Calculated properties

| Compound | Symmetry | System | Method | Remark | Result |
|---|---|---|---|---|---|
| amorphous In-Ga oxide (In:Ga = 1:2) | - | Ga atom (bonded to 5 O; 2.70 Å from the defect) at interstitial H (charge -1; as a hydroxyl; nearest metals Ga at 2.4 Å, Ga at 2.4 Å, Ga at 2.5 Å, Ga at 2.7 Å and In at 2.9 Å) | LAK on r²SCAN geometries | such values missed their lab check; a learned potential made the glass; metals trap two of the electrons, and in HSE06 such forms are almost never as stable as charge +1; includes a lasting rearrangement of the glass | quadrupole coupling C_Q of ⁷¹Ga -13.5 MHz |
| 2H-AlN | - | Si_Al-Hf_Al, net charge 0 e | r²SCAN | - | Bader charge of N (mean over 2 atoms 3.4 Å from the defect's centre, the lower in value of 2 sorts there) -2.40 e; Bader charge of N (one atom 3.4 Å from the defect's centre, the higher in value of 2 sorts there) -2.27 e; Bader charge of Al (mean over 3 atoms 3.4 Å from the defect's centre) 2.40 e; Bader charge of Al (one atom 3.5 Å from the defect's centre) 2.40 e; Bader charge of Al (one atom 4.1 Å from the defect's centre) 2.40 e; Bader charge of N (one atom 4.2 Å from the defect's centre) -2.40 e |
| alpha-quartz SiO₂(10-10) carrying 7.6 vicinal silanols per square nanometre | - | gain peak (mostly the O-H stretch of hydrogen-bonded OH bonded to Hf and Si; the lower in wavenumber of 2 such) in the infrared difference spectrum (after less before, reacting groups only, field normal to the surface, 20 cm-1 line width) of the step O-H* + HfCl4 → O-HfCl3* + HCl, A_cell = 1.3 nm² | r²SCAN+rVV10 | such values missed their lab check in r2SCAN+rVV10; the product may have lower forms | harmonic wavenumber 3365 cm-1 |
| 4H-SiC | P6₃mc | Va_Si-Mg_Si, kk configuration on Si sites, total magnetic moment 0 μ_B for q = 0 and 1 μ_B for q = -1, metastable configuration for q = -1 | r²SCAN + one-dimensional multiphonon theory with HSE06 coupling | the same atoms are lower as another defect; the spin is unsure; may be a broken-symmetry spin state; from an extrapolated curve; other routes probably dominate; such values missed their lab check badly, and real capture can be far faster | direct multiphonon capture cross-section at 300 K (hole capture at charge -1) 1.9e-18 cm² |
| gaseous La(iPrCp)2 | - | name: bis(isopropylcyclopentadienyl)lanthanum | binary-encounter-Bethe (BEB) theory on G0W0 levels//ωB97X-D3(BJ) | not checked against measurements | electron-impact ionization rate coefficient (Maxwellian electrons, kT = 2 eV) 7.3e-15 m³/s; electron-impact ionization rate coefficient (Maxwellian electrons, kT = 3 eV) 2.8e-14 m³/s; electron-impact ionization rate coefficient (Maxwellian electrons, kT = 5 eV) 1.1e-13 m³/s; electron-impact ionization rate coefficient (Maxwellian electrons, kT = 10 eV) 4.3e-13 m³/s |
| Rh | Fm-3m | randomly placed S atoms on Rh sites, 2.9 defects per 100 lattice sites | PBEsol | not fully relaxed | density of states at the Fermi level 1.2 states/(eV atom) |
| Al(CH₃)₃* on Al/Ni-terminated NiAl(110) with 3.0 EtCp/nm² | - | lateral cell area: 1.64 nm² | rev-vdW-DF2 | it may split as it lands | longest Al-C bond length within the adsorbate 2.00 Å |
| porous organosilicate glass (SiCOH) with two methyl groups to three Si (modelled as Si27C18O45H54) | - | reaction Si-O + H2S → Si-SH + H-O of one molecule with one Si-O bond, at one 1.63 Å bond picked for a low transition state, with the attacked Si bonded to 3 O and 1 C, and the leaving O to 2 Si at an angle of 144° to the bond | r²SCAN+rVV10 | this method missed its lab check on reaction energies; the glass is a bond-switching model | reaction energy (from the free gas and the empty glass, negative if favourable) 0.33 eV |
| diamond (C) | - | Cᵢ-Ge_C, charge -1, spin 1/2, about Cs symmetry, nucleus: C with 3 C at 1.33 to 1.40 Å, part of the defect and with the most spin | HSE06 | - | isotropic ¹³C hyperfine coupling a 79.1 MHz; axial ¹³C hyperfine coupling b (A∥ = a + 2b) 78.2 MHz; net spin on the atom (in its Voronoi cell) 0.659 electrons; net s spin on the atom (in its PAW sphere) 0.025 electrons; net p spin on the atom (in its PAW sphere) 0.422 electrons |
| Si₃₂P₄O₇₄ supercell representing PSG with Si/P = 8 | - | reaction P=O + H2 → P(H)-OH of one molecule with one P=O bond, at one representative 1.45 Å bond, attacked P with P–O bond lengths of 1.45, 1.57, 1.58 and 1.58 Å, double-bonded O bound to 1 P | rev-vdW-DF2 on r²SCAN+rVV10 geometries | not checked against measurements; the glass is a bond-switching model | energy of the molecule beside the bond before it reacts (relative to the free gas and the empty glass) -0.10 eV |
| gas-phase ligand exchange NiH(tmeda)Cl + BH3 → NiH2(tmeda) + BH2Cl | - | tmeda: tetramethylethylenediamine | transition-state theory with Eckart tunneling on ωB97M-V//ωB97X-D3(BJ) | not checked against measurements; in ωB97M-V at 300 °C it's limited by the products' separation, so only an upper bound; a ground state's spin is unsure; needs a change of spin, so may be far slower; overstated, as the saddle lies below the reactants; the pair may be trapped as a complex | log10 of the rate constant in cm³ molecule⁻¹ s⁻¹ (100 °C, triplet path, high-pressure limit) -16.6; log10 of the rate constant in cm³ molecule⁻¹ s⁻¹ (200 °C, triplet path, high-pressure limit) -15.1; log10 of the rate constant in cm³ molecule⁻¹ s⁻¹ (300 °C, triplet path, high-pressure limit) -14.1; log10 of the rate constant in cm³ molecule⁻¹ s⁻¹ (400 °C, triplet path, high-pressure limit) -13.4 |
| gas-phase homolytic dissociation of ScCl₃(thf) into ScCl₂(thf) and an Cl atom | - | thf: tetrahydrofuran | r²SCAN-D4//ωB97X-D3(BJ) | not checked against measurements | bond dissociation energy at 0 K 5.33 eV |
| amorphous In-Ga-Zn oxide (In:Ga:Zn = 1:4:1) | - | Zn atom (neighbours O at 1.90, 1.95, 2.01, 2.24 and 2.33 Å; nearest metal Ga at 2.83 Å), defect-free, quenched sample 8 | HSE06 ΔSCF on r²SCAN geometries | not checked against measurements; a learned potential made the glass | core-level Zn 2p binding-energy shift (relative to its element's mean in the defect-free film) -0.48 eV |
| amorphous Al₂O₃ layer between (001)-oriented TaN electrodes with an additional 4.8 oxygen atoms per square nanometre | - | O atom (bonded to 3 Al at 1.75 to 1.84 Å; 2.8 Å from the defect's centre; 3.6 Å into the amorphous Al2O3 from the electrode's outer plane) at interstitial O (2.0 Å into the amorphous Al2O3 from the electrode's outer plane) in a stack | LAK ΔSCF on r²SCAN geometries | atoms' shifts narrowly missed their lab check; one small model of the interface; the stack has a lower, rebuilt form; includes a wider rearrangement of the stack; atoms move off their sites | core-level O 1s binding-energy shift (relative to the same atom without the defect) 0.66 eV |
| wurtzite GaN | - | Zn_Ga-Fe_Ga, charge -1, spin 5/2, about Cs symmetry, nucleus: Ga with 4 N at 1.94 to 1.95 Å, 3.19 Å from the atom with the most spin, mean of 2 alike, the lower in isotropic coupling's size of 2 such | r²SCAN on HSE06 geometries | the isotropic part lacks core polarization; in a test radical the isotropic part was over 25% off the all-electron value | isotropic ⁶⁹Ga hyperfine coupling a 6.99 MHz; axial ⁶⁹Ga hyperfine coupling b (A∥ = a + 2b) 0.89 MHz |
| reaction SiHCl₃* → SiHCl₂* + Cl* on Ni/Si-terminated NiSi(111) precovered with 1.9 (EtCp) per nm² | - | lateral cell area: 1.54 nm² | harmonic transition-state theory on r²SCAN+rVV10//rev-vdW-DF2 | the same calculation in rev-vdW-DF2 missed its lab check on clean surfaces' barriers; the layer rearranges into a higher form than its reference, and a lower one may exist | log10 of the forward rate constant in s⁻¹ (200 °C) 0.8; log10 of the forward rate constant in s⁻¹ (300 °C) 2.8; log10 of the forward rate constant in s⁻¹ (400 °C) 4.2; log10 of the backward rate constant in s⁻¹ (300 °C, per site at unit coverages) -11.3; log10 of the reaction probability per collision from the gas (300 °C, if the layer doesn't block it) -8.8 |
| non-crystalline In–Ga–Zn oxide with [In]:[Ga]:[Zn] = 2:1:3 | - | Ga atom (bonded to 4 O; to 5 O without the defect; 2.95 Å from the defect) at interstitial H (charge -1; as a hydroxyl; nearest metals Zn at 2.5 Å, Zn at 2.6 Å, In at 2.8 Å, Ga at 3.0 Å and In at 3.2 Å) | HSE06 on r²SCAN geometries | such values missed their lab check; a learned potential made the glass; it may ionize in a larger cell; metals trap two of the electrons, and in HSE06 such forms are almost never as stable as charge +1; includes a lasting rearrangement of the glass | quadrupole coupling C_Q of ⁷¹Ga 19.4 MHz |
| polar o-ZrO₂ with 12.5% of the cations replaced by Sc and 3.12% of the O sites left vacant as compensation | - | (001) layer strained biaxially by 0%, random alloy modelled by a single Zr₂₈Sc₄O₆₂ SQS, no domain walls, long axis as 1 and polarization direction as 3, fluorite taken as the nonpolar reference | r²SCAN+rVV10 | not checked against measurements; functionals disagree widely | piezoelectric constant e33 -0.34 C/m² |
| gas-phase dissociation WO2(OtBu)2 → WO2(OtBu) + OtBu | - | - | ωB97M-V//ωB97X-D3(BJ) | not checked against measurements | bond dissociation energy at 0 K 4.78 eV |
| interfacial O in the Mo(110)/two-layer graphene coincidence supercell | - | one solute atom per 1.12 nm², matched at 16:22 surface cells, rotated by 6.2°, graphene strained by -0.1% and -2.6% | r²SCAN+rVV10 | not checked against measurements; an idealized interface, with no sites tried inside the graphene | free-surface segregation energy from an interstitial site in bulk Mo (negative if bound) (solute on the graphene fracture surface) 1.10 eV |
| Mo3Si | Pm-3n | Cu migration by the interstitial mechanism | r²SCAN | - | Bader charge of Cu (at the transition state) -1.01 e; magnetic moment of Cu (at the transition state) 0 μB; relaxation volume (at the transition state) 19.0 Å³; shortest Cu-Si distance (at the transition state) 1.96 Å; shortest Cu-Mo distance (at the transition state) 2.24 Å |
| B4 ZnO | - | Ir_Zn defect, spin magnetic moments of 1 and 2 μB in charge states +2 and +1, respectively | DD-r²SCAN | such values missed their lab check | relaxation energy (charge +2, from the geometry of charge +1) 1.09 eV; Huang Rhys factor (charge +2, from the geometry of charge +1) 32; effective phonon energy (charge +2, along the +2/+1 configuration coordinate) 31 meV; relaxation energy (charge +1, from the geometry of charge +2) 1.13 eV; Huang Rhys factor (charge +1, from the geometry of charge +2) 36; effective phonon energy (charge +1, along the +2/+1 configuration coordinate) 28 meV |
| monoclinic HfO₂ | P2₁/c | Va_O-W_Hf, O site, CN = 3 (Hf), d_avg = 2.08 Å, M = 1 μB (q = +3), 2 μB (q = +2) | HISS + one-dimensional multiphonon theory with HSE06 coupling | the spin is unsure; the pair isn't bound at some charges; from an extrapolated curve; other routes probably dominate; such values missed their lab check badly, and real capture can be far faster | direct multiphonon capture cross-section at 300 K (electron capture at charge +3) 2.1e-22 cm² |
| WN | Pm-3m | interstitial La | r²SCAN | - | Bader charge of La 1.61 e; magnetic moment of La 0 μB; relaxation volume 18.6 Å³; shortest La-N distance 2.51 Å; shortest La-W distance 2.96 Å |
| gas-phase dissociative ionization e⁻ + MgH(NEt2) → MgH + NEt2⁺ (rearranged) + 2 e⁻ | - | - | r²SCAN-D4//ωB97X-D3(BJ) | not checked against measurements | thermochemical threshold energy at 0 K 8.05 eV |
| gas-phase reaction MoCp2 + Si(OH)2(OSiH3)2 → MoH(OSi(OH)(OSiH3)2)Cp2 | - | second reactant: a molecular model of a geminal silanol; surface modeled: silica | PW6B95-D3(BJ)//ωB97X-D3(BJ) | not checked against measurements | activation enthalpy at 298 K (from separated reactants, triplet path) 65.1 kJ/mol |
| zinc-blende Ge₀.₅Si₀.₅ | - | Cᵢ defect, ordered approximant, q = +1 defect with 1 unpaired e⁻ | HSE06 (partly with r²SCAN force constants) + T-matrix | not checked against measurements; leaves out scattering by the defect's spin or reorientation; from a small supercell, whose images affect the defect strongly; the real, disordered material conducts heat much less well | lowest resonant phonon-scattering frequency (sharp or broad, from the scattering phase shifts) 2.1 THz |
| ordered Hf₀.₅Zr₀.₅O₂ | Pc | W_Hf-Al_Zr, polar orthorhombic phase, Hf and Zr in alternate (001) planes, charge 0, spin 1/2, about C1 symmetry, nucleus: W with 7 O at 1.91 to 2.25 Å, part of the defect and with the most spin | r²SCAN on HSE06 geometries | - | net spin on the atom (in its Voronoi cell) 0.731 electrons |
| HfSiO₄ | I4₁/amd | Si_Hf-Si_Hf, charge +2, spin 1, about C1 symmetry, nucleus: Si with 4 O at 1.60 to 1.68 Å, part of the defect, 3.99 Å from the atom with the most spin | DD-PBE0 on HSE06 geometries | - | net spin on the atom (in its Voronoi cell) 0.000 electrons |
| clean InN(0001) with a 2×2 In-adatom reconstruction | - | neutral B atom on In's site, lateral cell area of 1.30 nm² | r²SCAN+rVV10 | - | Bader charge of the B atom (in the top atomic layer (a threefold site)) 2.23 e; Bader charge of the B atom (in the fifth atomic layer) 2.17 e |
| reaction Al(acac)Cl* → Al(acac)* + Cl* on Al/Cu-terminated η2-CuAl(001) (axes b < c < a) | - | acac: acetylacetonate | rev-vdW-DF2 | - | Al-Cl distance in the transition state (breaking bond) 3.36 Å; magnitude of the transition state's imaginary frequency (rigid slab) 18 cm-1; net Bader charge on the adsorbate in the transition state -2.00 e; zero-point correction to the forward barrier -0.03 eV |
| Ti at the Rh(111)/TaN(0001) coincidence interface with N-terminated WC-type TaN | - | solute on an Rh site 0.4 Å from the interface, one per 1.00 nm², 16:13 cell match, 13.9° rotation, TaN strain 1.5% and 1.5% | r²SCAN | not checked against measurements; an idealized interface, with no sites tried inside the TaN | segregation energy from a substitutional site in bulk Rh (negative if bound) -1.19 eV |